DFT results

Formula & Symmetry & System & Method & Remark & Result \\
\hline
CH$_{2}$CNHC on Ru(0001) & - & - & optB88-vdW//rev-vdW-DF2 & the same calculation in rev-vdW-DF2 missed its lab check & formation energy (gas-phase references: CH$_{4}$, NH$_{3}$, H$_{2}$) 3.22 eV \\
gas-phase reaction SiI3N(C(CH3)(NCH3))(CH3) → SiI2N(C(CH3)(NCH3))(CH3) + I & - & - & rev-vdW-DF2//PBE0-D3(BJ) & - & reaction enthalpy Δ$_{r}$H at T = 298 K 251.3 kJ/mol \\
aqueous cleavage of the Si-Sb bond of SiH2(OH)-SbH2 (a cluster model of antimony-doped silicon) by OH⁻ & - & 3 further explicit waters, etchant at 1 mol/L, associative path & r²SCAN-D4/SMD//B3LYP-D4 & this method missed its lab check & overall free-energy barrier ΔG‡ (25 °C, largest climb from the reactants or any earlier minimum) 53.5 kJ/mol; log10 of the pseudo-first-order Eyring rate constant per bond in s⁻¹ at 25 °C and 1 mol/L etchant 3.4 \\
CuAu-I ordered InGaAs2 & P-4m2 & Cr migration by the interstitial mechanism, an ordered alloy, path: the lowest for long-range travel within one plane, charge +1 & r2SCAN meta-GGA & a rival form or path lies close; not checked against measurements & migration volume (positive if pressure raises the barrier) 5.1 Å^3; strain derivative of the migration barrier for biaxial strain in the (001) plane (tensile positive) -25 meV/%; smallest (signed) strain coefficient of the migration barrier over all orientations, uniaxial tension along tetragonal [100] -19 meV/%; max. dE_m/dε over orientations (uniaxial stress ∥ [100], tetragonal cell, tensile ε > 0) -6 meV/% \\
gas-phase ion-pair formation e⁻ + Ru(CO)4(PMe3) → Ru(CO)3(PMe3)⁻ + CO⁺ + e⁻ & - & - & B2GP-PLYP-D3(BJ)//ωB97X-D3(BJ) & not checked against measurements & thermochemical threshold E$_{th}$(0 K) 14.27 eV \\
diamond cubic Si & Fd-3m & Be on Si's site, charge -1, spin 1/2, about C3v symmetry, nucleus: Be with 4 Si at 2.20 to 2.37 Å, part of the defect, 2.37 Å from the atom with the most spin & HSE06 hybrid DFT & probably depends on the cell's size & ⁹Be Fermi contact parameter -1.83 MHz; ⁹Be anisotropic hyperfine parameter b (A∥ = a + 2b) -1.78 MHz; ⁹Be nuclear quadrupolar coupling constant C$_{Q}$ 0.83 MHz; quadrupolar asymmetry parameter η$_{Q}$ 0.00; atomic spin population (Voronoi partitioning) 0.125 electrons; site-projected net spin of s character (PAW sphere) 0.002 electrons \\
non-crystalline InGaZnO$_{4}$ formed by cooling at 3 kelvin per picosecond & - & O atom (bonded to 3 In and 1 Ga; 3.69 Å from the defect) at interstitial H (charge +1; as a hydroxyl; nearest metals Zn at 2.3 Å, Ga at 2.4 Å, In at 2.5 Å, In at 2.8 Å and Zn at 3.0 Å) & r2SCAN meta-GGA & such values missed their lab check; a learned potential made the glass; includes a lasting rearrangement of the glass; the sign means little, as η is near 1 & NQCC C_Q for ¹⁷O -2.78 MHz; η$_{Q}$ 0.92 \\
gas-phase dissociative ionization e⁻ + SnMe3(NMe2) → SnMe3 + NMe2⁺ + 2 e⁻ & - & - & ωB97M-V//ωB97X-D3(BJ) & not checked against measurements; a ground state's spin is unsure; the ion is taken intact, though it has a lower isomer & thermochemical threshold E$_{th}$(0 K) 11.53 eV \\
gaseous Mg(O2CH)2⁻ & - & doublet, anion of: bis(formato)magnesium & ωB97X-D3(BJ) & the ion is at best metastable & min. Mg-O distance (centre to ligand) 2.114 Å; maximum centre-to-ligand Mg–O distance 2.187 Å; min ∠O-Mg-O 62 degrees; max. bond angle O-Mg-O 143 degrees \\
gas-phase reaction CuI + CH$_{3}$OH → Cu(CH$_{3}$O) + HI & - & - & collision-limit rate theory on CCSD(T)//ωB97X-D3(BJ) & the same calculation in ωB97M-V missed its lab check on rates; no saddle was found, and the real rate may be far lower & upper-bound log₁₀[k$_{∞}$(100 °C)/(cm³ molec⁻¹ s⁻¹)] -33.0; upper-bound log₁₀[k$_{∞}$(200 °C)/(cm³ molec⁻¹ s⁻¹)] -28.0; upper-bound log₁₀[k$_{∞}$(300 °C)/(cm³ molec⁻¹ s⁻¹)] -24.7; upper-bound log₁₀[k$_{∞}$(400 °C)/(cm³ molec⁻¹ s⁻¹)] -22.4 \\
amorphous HfO$_{2}$ film surface with an areal OH density of 6.7/nm² & - & reaction O-H* + Hf(OtBu)4 → O-Hf(OtBu)3* + tBuOH (Hf(OtBu)4 = tetrakis(tert-butoxo)hafnium) at a full inhibitor layer of acetic acid (bound by AcOH + OH* → C2H3O2* + H2O; 6.7 per nm²), less one molecule per cell,, 1.19 nm² cell, gas at 10 Pa & transition-state theory on optB88-vdW//r²SCAN+rVV10 & not checked against measurements; a higher saddle may lie on the way; a surface atom is drawn up, over an unknown barrier; an unconfirmed saddle; crowded by its periodic images; one patch of a glass that a learned potential made; with estimated vibrations & lg(r$_{net}$ / s⁻¹) per site, competing pathways excluded, T = 150 °C -3.8; lg(r$_{net}$ / s⁻¹) per site, competing pathways excluded, T = 250 °C -4.1; lg(r$_{net}$ / s⁻¹) per site, competing pathways excluded, T = 350 °C -4.3 \\
gas-phase protolysis Si(CH3)3(N(CH3)2) + N2H4 → Si(CH3)2(N(CH3)2)(NHNH2) + CH4 & - & - & PBE0-D3(BJ)//ωB97X-D3(BJ) & - & enthalpy change of the reaction at 298 K -68.1 kJ/mol \\
gas-phase dissociative electron attachment e⁻ + Ga(C5Me5)Me2 → Ga(C5Me5)Me + CH3⁻ & - & - & PBE0-D3(BJ)//ωB97X-D3(BJ) & not checked against measurements & thermochemical threshold E$_{th}$(0 K) 3.02 eV \\
gaseous ZnMe(CF3)⁻ & - & doublet, anion of: methyl(trifluoromethyl)zinc & ωB97X-D3(BJ) & - & ZPE 1.263 eV \\
gas-phase ion-pair dissociation e⁻ + IrO$_{2}$ → IrO⁺ + O⁻ + e⁻ & - & - & ωB97M-V//ωB97X-D3(BJ) & not checked against measurements; unsure, as CCSD(T) disagrees; includes a large, rough spin-orbit shift & thermochemical threshold E$_{th}$(0 K) 13.12 eV \\
SiOC(CH$_{3}$)(CHC(CH$_{3}$)(O))* → acac* + Si* on the Co(0001) surface & - & acac: acetylacetonate & harmonic transition-state theory on rev-vdW-DF2 & this method missed its lab check on barriers & log10 of the forward rate constant in s⁻¹ at 200 °C 8.5; log10 of the forward rate constant in s⁻¹ at 300 °C 9.2; log10 of the forward rate constant in s⁻¹ at 400 °C 9.6; log10(k$_{rev}$/s⁻¹) at 300 °C, per site at unit coverages 9.7 \\
Cr–Zr pair (neutral atoms, isolated) & - & lowest electronic state found, relative to the separate atoms & scalar-relativistic MP2 & not checked against measurements; less sure, as one determinant describes the pair poorly; far from CCSD(T), as second order isn't enough & pair potential V(r) at r = 1.6 Å -7.087 eV \\
the gas-phase dissociative electron attachment e⁻ + AsH2(NH2) → AsH2⁻ + NH2 & - & - & r²SCAN-D4//ωB97X-D3(BJ) & not checked against measurements & thermochemical threshold E$_{th}$(0 K) 1.34 eV \\
gallium phosphide (GaP) & F$\bar{4}$3m & in tension along [110], other stresses relaxed & RPBE & not checked against measurements & engineering tensile strain at peak stress 25 % \\
bare Mo(110) & - & reaction TiCl4 → TiCl2* + Cl* + Cl* (in which further bonds part too), 1.12 nm² cell & rev-vdW-DF2//r²SCAN+rVV10 & not checked against measurements; other bonds change too & reaction energy with the products still adsorbed, referenced to the separated reactants -3.77 eV \\
free-standing (112) slab of tetragonal (P42/nmc) Hf$_{0.5}$Zr$_{0.5}$O$_{2}$ with 6 cation layers & - & indexed on a 3.6 × 3.6 × 5.2 Å cell, Hf and Zr in alternate planes, bare & one-shot HSE06 on r²SCAN+rVV10 orbitals and geometries & not checked against measurements; the film left that phase as it relaxed, and what it became depends on the search; the k-mesh can miss a band edge & IP (average of both sides) 6.62 eV; electron affinity χ (two-surface average) 1.38 eV; calculated bandgap energy (counting any surface states) 5.24 eV \\
gas-phase dissociative electron attachment e⁻ + Ir(iPr-amd) → Ir⁻ + iPr-amd & - & iPr-amd: N,N'-diisopropylacetamidinato & r²SCAN-D4//ωB97X-D3(BJ) & not checked against measurements & thermochemical threshold E$_{th}$(0 K) 1.61 eV \\
surface of amorphous Al$_{2}$O$_{3}$, initially clean, with HCl adsorbed at an areal density of 14.4 nm⁻² & - & reaction HCl(g) → HCl(surface, split or whole), 1.11 nm² cell & rev-vdW-DF2//r²SCAN+rVV10 & not checked against measurements; a rebuilt layer, which a real surface needn't reach; one patch of a glass that a learned potential made & average ΔE of reaction over the coverage range from zero to the present coverage -0.77 eV; mean differential reaction energy over the coverage step from 9.9 per nm² to this coverage -0.24 eV \\
H$_{2}$_ads → 2 H_ads on MoSi$_{2}$(112) (tetragonal, Si-terminated, H precoverage 9.7 nm⁻²) & - & 1.24 nm² cell & harmonic transition-state theory on RPBE//rev-vdW-DF2 & the barrier may be too high, as the path starts above the reactants' lowest state; the surface itself rearranges; the layer rearranges into a higher form than its reference, and a lower one may exist; DFT didn't follow the whole path & log10 of the forward rate constant in s⁻¹ at 200 °C -6.3; log10 of the forward rate constant in s⁻¹ at 300 °C -3.4; log10 of the forward rate constant in s⁻¹ at 400 °C -1.4; log10 of the reactive sticking coefficient at 300 °C, neglecting site blocking by the layer -15.7 \\